(0001) hexagonal K3Bi surface in P63/mmc, no. 194, d_slab = 5.4 Å by r²SCAN → ionization energy 2.32 eV
(0 1 0) orthorhombic ordered Cd0.2Zn0.8S0.6Te0.4 surface in Imm2, no. 44, d_slab = 8.1 Å by r²SCAN → ionization energy 5.09 eV